Computed values

ordered Hf$_{0.5}$Zr$_{0.5}$Se$_{0.5}$S$_{2.5}$ in Pm was studied in derived from r2SCAN and from the RPA on formation and cohesion (on r2SCAN's orbitals), where its absolute difference between the RPA and DFT formation energies equals 0.018 eV per atom.